First-principles data

Formula  Space group  Theory  Relative increase in electrical resistivity with temperature at room temperature [% per K]  Electrical resistivity at 77 K [μΩ cm]  ρ_wire (8 nm, 300 K, best of three axes) [μΩ cm]  Current-weighted carrier mean free path ℓ (300 K) [nm]  Drude relaxation time at room temperature [fs]  Electronic contribution to the thermal conductivity at room temperature (Wiedemann–Franz law) [W/mK]
Y2AgAu3Al4  P-4m2, No. 115  DFT (r2SCAN)  0.36  3.0  26  7.8  9.9  44